{"formula": "Al_Ga near the a-HfO2/a-InGa3Zn2O8 interface", "case": "z = 3.0 Å into amorphous InGa3Zn2O8, with z = 0 at interface 1", "xc": "DFT (r2SCAN)", "remark": "one site in one model; shallow levels aren't counted", "charge state stable throughout the band gap of amorphous InGa3Zn2O8 [e]": 0.00}